Simulation summary

[rev-vdW-DF2] SnPtS2Se2 (Pm), neutral platinum antisite on the sulfur site (next to 1 Pt and 2 Sn), 24-atom cell, from the pure elements (remark: doubtful: the cell, or its vacuum, may be too small for this result): formation energy E_f = 0.90 eV
[GGA-PBEsol] In4PAs3 (I-42m), neutral arsenic antisite on the phosphorus site, 32-atom cell, from the pure elements (remark: doubtful: it includes the strain energy of another functional's geometry): formation energy E_f = -0.07 eV
[GGA-PBE] TaNbS2Se2, neutral tantalum monovacancy in a sheet, 36-atom cell, from the pure elements (remark: doubtful: it includes the strain energy of another functional's geometry): formation energy E_f = 3.81 eV
[GGA-PBE] MgCdZnO3 (P-3m1), neutral magnesium monovacancy, 48-atom cell, from the pure elements: formation energy E_f = 7.41 eV
[vdW-DF-cx] GeSiO4 (C222_1), neutral oxygen monovacancy (site 1 of 2), 24-atom cell, from the pure elements: formation energy E_f = 3.85 eV
[PBE+D3(BJ)] NbWS4 (P-6m2), neutral W-on-Nb antisite, 24-atom cell, from the pure elements: formation energy E_f = 0.54 eV
[SevenNet-0 (machine-learned potential)] Zn5SSe4 (Cm), neutral zinc monovacancy (site 5 of 5), 30-atom cell, from the pure elements: formation energy E_f = 2.55 eV
[LDA] CaCu2O3 (Pmmn), neutral Cu vacancy, 24-atom cell, from the pure elements (remark: doubtful: it includes the strain energy of another functional's geometry): formation energy E_f = 1.22 eV